Simulation summary

r²SCAN+rVV10 gives GaInSe₃ (P6₁, #169) a CB to CB+1 separation ΔE at the CBM k-point of 0.43 eV, a closest approach in energy of the top valence band to the next lower band around the VBM of 0.00 eV, a smallest principal effective mass of holes of 1.36 m₀, a largest principal effective mass of holes of 3.18 m₀, a magnitude of the exchange splitting of the valence band edge of 0.00 eV and an energy separation to the next band at the valence band maximum of 0.10 eV.

r²SCAN gives As₂PSr (C2/m, #12) a net magnetic moment μ of 0.00 Bohr magnetons per atom.

r²SCAN gives GeHoMg (P-62m, #189) (remark: 4f moments left out) a maximum magnetic moment on an individual atom of 0.24 μ_B, a magnetisation μ_0M of 0.16 T and a magnitude of the spin polarisation P at the Fermi energy of 0.00 %.

r²SCAN gives FeO₃₂Sn₄Zr₁₁ (P1, #1) (remark: the magnetic order is undecided) a maximum magnetic moment on an individual atom of 3.11 μ_B, a magnetisation μ_0M of 0.08 T and an energy by which FM order is favored over the best competing order of 0.0 meV per magnetic atom.

r²SCAN gives Ag2BiO3 (Pnn2) an E_form of -0.64 eV per atom.

r²SCAN predicts that pseudobrookite-type Ga₂O₅Ti has a net magnetic moment μ of 0.00 Bohr magnetons per atom.

Boltzmann equation in r²SCAN+rVV10 gives stannite CdCu₂SiTe₄ (I-42m, #121) (temperature: 300) a Tr(κ_L)/3 at 300 K from DFT (r2SCAN) and the Boltzmann transport equation of 5.04 W m-1 K-1, a smallest eigenvalue of the κ_L tensor at 300 K (r2SCAN-BTE) of 4.25 W m-1 K-1, a κ_L anisotropy (max/min) at 300 K from the r²SCAN phonon BTE of 1.28, an average phonon linewidth-to-frequency ratio at 300 K from the Boltzmann transport equation with r2SCAN of 1.57 % and an off-diagonal fraction κ_OD/κ_L at 300 K (BTE, r2SCAN) of 1.94 %.

r²SCAN gives NaHf3N4 (C2/m) a crystallographic density D_x of 10.84 g/cm^3, a formation energy ΔE_cp relative to the most competing phases of 9 meV atom⁻¹, an E_coh per atom of 6.63 eV per atom and a DOS at E_F of 0.17 per eV per atom.

r²SCAN predicts that a neutral N vacancy (V_N) in N₃Ti₄ (C2/m, #12) has a vacancy-induced Δμ_tot of 0.00 μ_B.

r²SCAN predicts that Li7NbO6 (R3) has an electron polaron level below the CBM of 1.93 eV and an E_ST (electron) of 0.83 eV.

r²SCAN gives ordered Mg₀.₈Zn₀.₂O (I4/m, #87) an atomic volume of 9.3 A^3/atom.

r²SCAN gives NiPdPtGe (Fmmm) an atomic volume of 13.7 A^3/atom.